Simulation summary

At the r2SCAN level, VMoGe₄ (Cmmm, orthorhombic) (superlattice, 1/1 stacking) shows a density of 8.187 g/cm³, a mean distance to the nearest neighbour of 2.654 Å, a lattice constant a of 4.659 Å, a lattice constant b of 8.184 Å, a lattice constant c of 4.654 Å and a mean distance from Mo to its 10 nearest neighbours of 2.698 Å.
According to HSE06, MgGeSbAs (I212121) (3 + 3 superlattice) has a density of 4.390 g/cm³, a mean distance to the nearest neighbour of 2.572 Å, a lattice constant a of 6.173 Å, a lattice constant b of 6.219 Å, a lattice constant c of 34.71 Å and a mean distance from As to its 4 nearest neighbours of 2.558 Å.
At the HSE06 level, CaPb₂Se₃ (Immm, orthorhombic) shows a density of 6.723 g/cm³, a mean distance to the nearest neighbour of 3.020 Å, a lattice constant a of 4.308 Å, a lattice constant b of 6.103 Å, a lattice constant c of 12.99 Å and a mean distance from Se to its 6 nearest neighbours of 3.054 Å.
At the r2SCAN level, CoTeS (Pmn2₁, orthorhombic) shows a density of 6.628 g/cm³, a mean distance to the nearest neighbour of 2.425 Å, a lattice constant a of 3.724 Å, a lattice constant b of 4.923 Å, a lattice constant c of 5.975 Å and a mean distance from Te to its 4 nearest neighbours of 2.539 Å.